Calculated properties

Crystal, Space group, System, Method, Remark, Result
orthorhombic PbSn3Ge4, "Amm2, orthorhombic", -, GFN1-xTB (tight binding), without LO-TO splitting, ω_max(Γ) 219 1/cm
TiTaRuCo5, Pmm2, "+2% biaxial strain in the (100) plane, other dimensions held", PBEsol, -, density of states within about 0.2 eV of the Fermi energy 1.217 states/eV per atom; E(ε) − E(0) 15.68 meV atom⁻¹; average in-plane stress (tensile positive) 10.51 GPa